Computed values

Na3YbTa4O12 [Pm]; DFT-r2SCAN; 5d-projected electron count per Yb site in the occupied bands: 0.8; barycentre of the filled part of the Yb 5d band referenced to the Fermi energy: -6.63 eV; 4f-projected electron count per Yb site in the occupied bands: 13.7; barycentre of the filled part of the Yb 4f band referenced to the Fermi energy: -0.40 eV; 5d-projected electron count per Ta site in the occupied bands: 2.5; barycentre of the filled part of the Ta 5d band referenced to the Fermi energy: -7.10 eV